DFT results

* Ho2VO4(PO4) [I-4m2, tetragonal], (1 0 0) face: HSE06, as a correction to r2SCAN (remark: 4f levels left out) ionisation energy by HSE06 8.74 eV, electron affinity by HSE06 4.06 eV
* CaSn2O3 [Pnma, orthorhombic], (0 1 0) face: HSE06, as a correction to r2SCAN+rVV10 ionisation energy by HSE06 5.15 eV, electron affinity by HSE06 3.04 eV
* BiZnO3 [R3], (11-20) surface: HSE06, as a correction to r2SCAN+rVV10 (remark: from the mean of two faces 0.4 eV apart) ionisation energy by HSE06 6.38 eV, electron affinity by HSE06 4.91 eV
* TlAsO3 [R-3, rhombohedral], (0001) face: HSE06, as a correction to r2SCAN+rVV10 ionisation energy by HSE06 5.45 eV, electron affinity by HSE06 2.02 eV